Computed values

S substituting for Si at the (111) twin boundary in MnP-type NiSi, 0.88 solute atoms per nm² by PBEsol (remark: not checked against measurements) → segregation energy relative to the equivalent site in bulk NiSi (negative if bound), most stable site -0.55 eV